RaPdO3 [P63mc] | r²SCAN+D3(BJ) | static k value: 15.8
Na2Pb2S3 [C2/m], uniaxial strain ε = +0.75% along [001] | GGA-PBEsol | static k value: 38.4